We ran PBE0-D3(BJ)//ωB97X-D3(BJ) on gaseous FeCl(CO)3 (name: tricarbonylchloroiron) (remark: not checked against measurements) and found that its E(neutral) − E(anion) at the anion's equilibrium geometry is 3.26 eV. We ran CCSD(T)//ωB97X-D3(BJ) on gaseous FeCl(CO)2 (name: dicarbonylchloroiron) (remark: not checked against measurements) and found that its E(neutral) − E(anion) at the anion's equilibrium geometry is 2.58 eV. When gaseous AgCl(PMe3) (name: chloro(trimethylphosphine)silver) is calculated with r2SCAN-D4//ωB97X-D3(BJ) (remark: not checked against measurements; the ion is at best metastable), the E(neutral) − E(anion) at the anion's equilibrium geometry is 0.97 eV. When gaseous IrCp(PF3) (name: (cyclopentadienyl)(trifluorophosphine)iridium) is calculated with ωB97M-V//ωB97X-D3(BJ) (remark: not checked against measurements), the E(neutral) − E(anion) at the anion's equilibrium geometry is 2.13 eV. When gaseous Co(NH2)(chd) (name: amido(1,3-cyclohexadiene)cobalt) is calculated with B2GP-PLYP-D3(BJ)//ωB97X-D3(BJ) (remark: not checked against measurements; a ground state's spin is unsure), the E(neutral) − E(anion) at the anion's equilibrium geometry is 1.49 eV. When gaseous PdCp(OH) (name: (cyclopentadienyl)(hydroxo)palladium) is calculated with ωB97M-V//ωB97X-D3(BJ) (remark: not checked against measurements), the E(neutral) − E(anion) at the anion's equilibrium geometry is 2.45 eV. When gaseous SnH3I (name: trihydridoiodotin) is calculated with CCSD(T)//ωB97X-D3(BJ) (remark: not checked against measurements; probably a little low, as the bonds to iodine come out too short), the E(neutral) − E(anion) at the anion's equilibrium geometry is 2.04 eV. We ran B2GP-PLYP-D3(BJ)//ωB97X-D3(BJ) on gaseous RhCp(PF3) (name: (cyclopentadienyl)(trifluorophosphine)rhodium) (remark: not checked against measurements) and found that its E(neutral) − E(anion) at the anion's equilibrium geometry is 2.54 eV. We ran B2GP-PLYP-D3(BJ)//ωB97X-D3(BJ) on gaseous n-C3F7OCF=CF2 (name: perfluoro(propyl vinyl ether)) (remark: not checked against measurements) and found that its E(neutral) − E(anion) at the anion's equilibrium geometry is 2.50 eV. When gaseous Ir(thd) (name: (2,2,6,6-tetramethyl-3,5-heptanedionato)iridium) is calculated with B2GP-PLYP-D3(BJ)//ωB97X-D3(BJ) (remark: not checked against measurements; a ground state's spin is unsure; spin-contaminated; lacks the spin-orbit correction), the E(neutral) − E(anion) at the anion's equilibrium geometry is 1.22 eV. When gaseous ZnEt2(NHMe2) (name: (dimethylamine)diethylzinc) is calculated with B2GP-PLYP-D3(BJ)//ωB97X-D3(BJ) (remark: not checked against measurements; the ion is at best metastable), the anion VDE (anion is a weakly bound complex of fragments) is 0.22 eV. When gaseous HfCl(OMe)3 (name: chlorotrimethoxohafnium) is calculated with r2SCAN-D4//ωB97X-D3(BJ) (remark: not checked against measurements; the ion is at best metastable), the E(neutral) − E(anion) at the anion's equilibrium geometry is 1.76 eV.